Simulation summary

crystal, symmetry, system, functional, remark, result
β-Si3N4(0001) with 6.0 NH2 and 6.0 NH per nm², -, "band of the wag of NH2 bonded to Hf and Si (the higher in wavenumber of 2 such; one mode per cell) at the reacting site after the step N-H* + N-Hf(NH2)3* → (N)2Hf(NH2)2* + NH3 (earlier: HfCl4 binds at N-H and loses Cl as HCl, then NH3 replaces the grafted group's Cl with NH2, releasing HCl (three times)), 1.5 nm² cell", DFT (PBEsol), such values missed their lab check in r2SCAN+rVV10; the product may have lower forms, harmonic wavenumber 844 cm-1
(101) surface of α-cristobalite SiO₂ with 4.9 Q³ silanols/nm², -, "band of the O-H stretch of OH bonded to Ge (one mode per cell) at the reacting site before the step Ge-O-H* + Hf(NMe2)4 → Ge-O-Hf(NMe2)3* + HNMe2 (earlier: GeCl4 binds at O-H and loses Cl as HCl, then H2O replaces the grafted group's Cl with OH, releasing HCl (three times)), 1.6 nm² supercell", rev-vdW-DF2, such values missed their lab check in r2SCAN+rVV10, harmonic wavenumber 3675 cm-1
clean Ir(111), -, "band of the skeletal bend at CH bonded to two C and Ru (the higher in wavenumber of 2 such; one mode per cell) at the reacting site after the step Ru(EtCp)2 → C14H17Ru* + H* (Ru(EtCp)2 dissociates at a C-H bond of an ethyl's CH3), 1.0 nm² supercell", r²SCAN+rVV10, such values missed their lab check in r2SCAN+rVV10; the product may have lower forms, harmonic wavenumber 910 cm-1
"hydroxylated monoclinic HfO2(-111), with 2.3 terminal OH and 2.3 bridging OH per nm²", -, "band of the Ta-Cl stretch of Cl bonded to Ta (one mode per cell) at the reacting site after the step O-H* + TaCl5 → O-TaCl4* + HCl, 1.3 nm² cell", r²SCAN+rVV10, such values missed their lab check in r2SCAN+rVV10; the product may have lower forms, harmonic wavenumber 373 cm-1; harmonic wavenumber with D in place of H 376 cm-1
clean Mo(110), -, "band of the antisymmetric C-H stretch of CH3 bonded to three Mo (the higher in wavenumber of 2 such; one mode per cell) at the reacting site after the step AlMe3 → AlMe2* + Me*, 1.1 nm² supercell", rev-vdW-DF2, such values missed their lab check in r2SCAN+rVV10; the product may have lower forms, harmonic wavenumber 2771 cm-1
amorphous InGaZnO4 with 6.9 OH per nm², -, "band of the bend of OH bonded to Ga and In (the 2nd highest in wavenumber of 4 such; one mode per cell) at the reacting site after the step O-H* + WF6 → O-WF5* + HF, 1.2 nm² cell", r²SCAN+rVV10, "such values missed their lab check in r2SCAN+rVV10; one small patch, and a learned potential made the glass; the product may have lower forms", harmonic wavenumber 1032 cm-1; harmonic wavenumber with D in place of H 771 cm-1
OH-terminated α-Al₂O₃(11̄02) with 4.1 terminal OH nm⁻² and 4.1 bridging OH nm⁻², -, "band of the O-H stretch of OH bonded to three Al (one mode per cell) at the reacting site after the step O-H* + HfCl4 → O-HfCl3* + HCl, 1.2 nm² supercell", r²SCAN+rVV10, such values missed their lab check in r2SCAN+rVV10; the product may have lower forms, harmonic wavenumber 3761 cm-1; anharmonic wavenumber (Morse estimate) 3574 cm-1; harmonic wavenumber with D in place of H 2737 cm-1
clean Ru(0001), -, "band of the antisymmetric Ru-N stretch of N bonded to two C and two Ru (mixed with the skeletal bend at N bonded to two C and two Ru; one mode per cell) at the reacting site after the step NMe2* → MeN=CH2* + H* (earlier: NMe2 is adsorbed alone), 1.0 nm² supercell", DFT (PBEsol), such values missed their lab check in r2SCAN+rVV10; the product may have lower forms, harmonic wavenumber 384 cm-1
hexagonal La₂O₃, -, "Al substituting for La complexed with a missing O atom, charge +2, at a 6-fold site of O, 4-fold site of O and a 4-fold site of O, C1 symmetry, local vibrational mode: the 3rd highest of 4, mainly a stretch of O-Al", r2SCAN meta-GGA, "its lab check passed, but had no case like this", harmonic wavenumber 635 cm-1; harmonic wavenumber (¹⁸O in place of ¹⁶O at an O 1.81 Å from the defect's Al) 620 cm-1
wurtzite GaN, P63mc, "Be on Ga's site next to P on N's site, charge +1, C1 symmetry, local vibrational mode: the 6th highest of 8, in a phonon gap", r2SCAN meta-GGA, "its lab check passed, but had no case like this", harmonic wavenumber 437 cm-1
Si(100)-(2×1):H with one H bonded to each Si of every dimer, -, "band of the antisymmetric stretch of H bonded to two B (the higher in wavenumber of 2 such; one mode per cell) at the reacting site after the step Si-H* + B2H6 → Si-B2H5* + H2, 1.2 nm² supercell", r²SCAN+rVV10, the product may have lower forms, harmonic wavenumber 1814 cm-1; harmonic wavenumber with D in place of H 1309 cm-1
bare (101) facet of anatase-phase TiO₂, -, "band of the Mo-O stretch of O bonded to Mo (one mode per cell) at the reacting site before the step MoO2Cl* → MoO2* + Cl* (earlier: MoO2Cl2 dissociates at its bond to Cl), 1.2 nm² supercell", r²SCAN+rVV10, such values missed their lab check in r2SCAN+rVV10, harmonic wavenumber 1039 cm-1
zinc-blende GaAs, F-43m, "vacancy of Ga next to interstitial H, charge -2, C3v symmetry, local vibrational mode: the highest of 2, mainly a stretch of As-H", PBEsol at r²SCAN's lattice, -, "harmonic wavenumber (64-site cell, one k-point) 1993 cm-1"
zinc-blende ZnTe, -, "Al substituting for Zn complexed with a missing Te atom, charge +1, Cs symmetry, local vibrational mode: the 2nd highest of 4", PBEsol at r²SCAN's lattice, the structure may be metastable in r2SCAN, "harmonic wavenumber (64-site cell, one k-point) 262 cm-1"
dimerized Ge(100)-(2×1) slab with one Ge–SH and one Ge–H bond per dimer (all Ge–SH on the same side of the row), -, "band of the Ge-S stretch of SH bonded to Ge (2 modes per cell) at the reacting site before the step S-H* + SiMe3(NMe2) → S-SiMe3* + HNMe2, 1.3 nm² supercell", DFT (PBEsol), -, harmonic wavenumber (intensity-weighted mean) 363 cm-1
baddeleyite (ZrO₂), -, "Be substituting for Zr, charge -2, C1 symmetry, local vibrational mode: the 2nd highest of 2", PBEsol at r²SCAN's lattice, "its lab check passed, but had no case like this; may lie within the host's longitudinal optical band", harmonic wavenumber 847 cm-1
bare Cu(100), -, "band of the skeletal bend at N bonded to two C and two Cu (mixed with the rock of CH3 bonded to N; symmetric Cu-N stretch of N bonded to two C and two Cu; one mode per cell) at the reacting site after the step SiMe3(NMe2) → SiMe3* + NMe2*, 1.0 nm² cell", r²SCAN+rVV10, such values missed their lab check in r2SCAN+rVV10; the product may have lower forms, harmonic wavenumber 489 cm-1; harmonic wavenumber with D in place of H 420 cm-1